Calculated properties

Task: estimate the r2SCAN result for I3K2Rb (space group No. 164).
Answer: wavenumber of the lowest-lying optical phonon at the Brillouin zone centre (negative if imaginary) 41.39 cm-1

Task: estimate the PBEsol result for MgP2Sr2 (space group No. 36).
Answer: wavenumber of the lowest-lying optical phonon at the Brillouin zone centre (negative if imaginary) 85.36 cm-1, mean electronic dielectric constant ε∞ 8.059, lattice thermal conductivity (κxx + κyy + κzz)/3 at 300 K 3.319 W/(m K), directionally averaged lattice thermal conductivity at 300 K without isotope scattering 3.345 W/(m K) and direction-averaged n(0) 2.839

Task: estimate the SevenNet-0 (machine-learned potential) result for ClK3O4 (space group No. 139).
Answer: wavenumber of the lowest-lying optical phonon at the Brillouin zone centre (negative if imaginary) -83.16 cm-1

Task: estimate the PET-OMat-S+D3(BJ) (machine-learned potential) result for HgMg5S3Se3 (space group P3m1).
Answer: wavenumber of the lowest-lying optical phonon at the Brillouin zone centre (negative if imaginary) 21.48 cm-1

Q: What does PBEsol give for hexagonal MoSi2 (+2.4% biaxial strain in the (10-10) plane)?
A: The wavenumber of the lowest-lying optical phonon at the Brillouin zone centre (negative if imaginary) is 188.4 cm-1.

Task: estimate the r2SCAN result for GaGdIr3Y (space group No. 160) (at 12 GPa).
Answer: wavenumber of the lowest-lying optical phonon at the Brillouin zone centre (negative if imaginary) 58.45 cm-1

Task: estimate the PET-MAD-S 1.6+D3(BJ) (machine-learned potential) result for Br3CsK2 (space group No. 164).
Answer: wavenumber of the lowest-lying optical phonon at the Brillouin zone centre (negative if imaginary) 48.68 cm-1

Q: What does PET-OMat-S+D3(BJ) (machine-learned potential) give for Al3As2P (space group No. 119) (+0.8% biaxial strain in the (110) plane)?
A: The wavenumber of the lowest-lying optical phonon at the Brillouin zone centre (negative if imaginary) is 86.16 cm-1, the lattice thermal conductivity (κxx + κyy + κzz)/3 at 300 K is 46.46 W/(m K), the phonon thermal conductivity κph in the plane normal to c at 300 K is 51.18 W/(m K) and the directionally averaged lattice thermal conductivity at 300 K without isotope scattering is 46.46 W/(m K).

Q: What does r2SCAN give for Br4In3K (space group No. 65)?
A: The wavenumber of the lowest-lying optical phonon at the Brillouin zone centre (negative if imaginary) is -32.78 cm-1, the mean electronic dielectric constant ε∞ is 4.682 and the direction-averaged n(0) is 2.164.

Task: estimate the r2SCAN result for Ga2GeRb2Si (space group No. 187) (+1% biaxial strain in the (0001) plane).
Answer: wavenumber of the lowest-lying optical phonon at the Brillouin zone centre (negative if imaginary) 44.30 cm-1

Task: estimate the HSE06 result for Nb2VMn3 (space group P4/mmm) (+3% biaxial strain in the (110) plane).
Answer: wavenumber of the lowest-lying optical phonon at the Brillouin zone centre (negative if imaginary) 103.5 cm-1

Q: What does r2SCAN+rVV10 give for AlBN2 (space group Pm) (+2% uniaxial strain along [100])?
A: The wavenumber of the lowest-lying optical phonon at the Brillouin zone centre (negative if imaginary) is 287.2 cm-1.

Q: What does PBEsol give for F6MgZr (space group No. 12)?
A: The wavenumber of the lowest-lying optical phonon at the Brillouin zone centre (negative if imaginary) is 25.61 cm-1, the mean electronic dielectric constant ε∞ is 2.038 and the direction-averaged n(0) is 1.428.

Task: estimate the r2SCAN result for Ge5SSeTe3 (space group No. 8) (+2% biaxial strain in the (001) plane, other dimensions held).
Answer: wavenumber of the lowest-lying optical phonon at the Brillouin zone centre (negative if imaginary) 29.84 cm-1

Q: What does r2SCAN give for In2Ir (space group No. 12) (+4.5% biaxial strain in the (001) plane, other dimensions held)?
A: The wavenumber of the lowest-lying optical phonon at the Brillouin zone centre (negative if imaginary) is 73.26 cm-1.

Task: estimate the HSE06 result for Sc2SeS (space group P63/mmc).
Answer: wavenumber of the lowest-lying optical phonon at the Brillouin zone centre (negative if imaginary) 103.7 cm-1

Q: What does r2SCAN+D3(BJ) give for delafossite YCuO2 (space group R-3m) (-2% uniaxial strain along [11-20])?
A: The wavenumber of the lowest-lying optical phonon at the Brillouin zone centre (negative if imaginary) is 126.5 cm-1, the mean electronic dielectric constant ε∞ is 4.671 and the direction-averaged n(0) is 2.161.

Q: What does PET-OMat-S (machine-learned potential) give for GeIrRuSi (space group No. 99)?
A: The wavenumber of the lowest-lying optical phonon at the Brillouin zone centre (negative if imaginary) is 49.47 cm-1.

Task: estimate the PET-OMAD-S (machine-learned potential) result for Ga3InAsSb2P (space group Pm).
Answer: wavenumber of the lowest-lying optical phonon at the Brillouin zone centre (negative if imaginary) 47.67 cm-1

Q: What does PET-OMAD-S (machine-learned potential) give for L12 Ag3In?
A: The wavenumber of the lowest-lying optical phonon at the Brillouin zone centre (negative if imaginary) is 89.87 cm-1.

Q: What does r2SCAN give for HfO8TiZr2 (space group No. 6) (+1% biaxial strain in the (001) plane)?
A: The wavenumber of the lowest-lying optical phonon at the Brillouin zone centre (negative if imaginary) is -87.63 cm-1, the mean electronic dielectric constant ε∞ is 3.184 and the direction-averaged n(0) is 1.784.

Task: estimate the r2SCAN+D3(BJ) result for GeInSbSe (space group No. 156) (on the lattice of GeGaSbSe).
Answer: wavenumber of the lowest-lying optical phonon at the Brillouin zone centre (negative if imaginary) 41.47 cm-1

Q: What does r2SCAN give for Cs2Li2O4Th (space group No. 12) (on the lattice of Rb2Li2ThO4)?
A: The wavenumber of the lowest-lying optical phonon at the Brillouin zone centre (negative if imaginary) is 41.95 cm-1, the mean electronic dielectric constant ε∞ is 3.458 and the direction-averaged n(0) is 1.859.

Task: estimate the PBEsol result for half-Heusler BiHfRh.
Answer: wavenumber of the lowest-lying optical phonon at the Brillouin zone centre (negative if imaginary) 137.3 cm-1